## RbCsMgBrCl3 (I4mm), +2% biaxial strain in the (001) plane
DFT (r2SCAN) results
theoretical direct gap Eg,dir: 5.299 eV

## Mg2CdZnO4 (No. 160)
evGW0@r²SCAN results
theoretical direct gap Eg,dir: 3.538 eV

## beryllium sulfide (BeS) (No. 136)
DFT (r2SCAN) results
theoretical direct gap Eg,dir: 4.370 eV

## Ga2GeTe (No. 122), +3% equibiaxial strain in (001)
hybrid DFT (HSE06) results
theoretical direct gap Eg,dir: 0.616 eV
energy difference ΔE with respect to the unstrained lattice: 12.67 meV per atom
half-trace of the in-plane stress tensor (compression negative): 2.422 GPa

## Rb2TaSCl5 (No. 107)
RS-DDH results
theoretical direct gap Eg,dir: 4.848 eV

## CsNbI6 (R-3m)
DD-r²SCANH results
theoretical direct gap Eg,dir: 1.726 eV

## magnesium orthosilicate (Mg2SiO4) (No. 164), +0.5% equibiaxial strain in (0001)
GW (G0W0 from r²SCAN) results
theoretical direct gap Eg,dir: 7.804 eV
measured: unstrained Mg2SiO4 (forsterite, Pnma): band gap = 8.8 eV

## BeCd3Se4 (No. 121), keeping the BeZn3Se4 lattice
SCAN0 results
theoretical direct gap Eg,dir: 3.514 eV

## Mg3Zn2Se2Te3 (No. 160), +3% equibiaxial strain in (10-10)
hybrid DFT (HSE06) results
theoretical direct gap Eg,dir: 1.601 eV

## Ga2Al2As3Sb (No. 5), -1% equibiaxial strain in (001)
HISS results
theoretical direct gap Eg,dir: 1.861 eV
energy difference ΔE with respect to the unstrained lattice: 2.187 meV per atom
half-trace of the in-plane stress tensor (compression negative): -1.478 GPa

## RbKSb2S4 (C2), +1.6% biaxial strain in the (001) plane
hybrid DFT (HSE06) results
theoretical direct gap Eg,dir: 2.566 eV
energy difference ΔE with respect to the unstrained lattice: 1.275 meV per atom
half-trace of the in-plane stress tensor (compression negative): 0.381 GPa

## LaNaOS (No. 129)
DD-RSH-CAM+SOC results
theoretical direct gap Eg,dir: 4.877 eV

## CsNaPdH2 (I4mm)
r²SCAN+D3(BJ)-ATM results
theoretical direct gap Eg,dir: 1.155 eV

## Tl2HSeBr (No. 11), (001) in-plane biaxial strain of +2.4%, no out-of-plane cell relaxation
DFT (LDA) results
theoretical direct gap Eg,dir: 1.448 eV

## LiSr2AsO (P4/mmm)
hybrid DFT (HSE06) results
theoretical direct gap Eg,dir: 0.543 eV

## Ca3NSb (No. 221), P = 4.5 GPa
GW (G0W0 from PBE) results
theoretical direct gap Eg,dir: 0.834 eV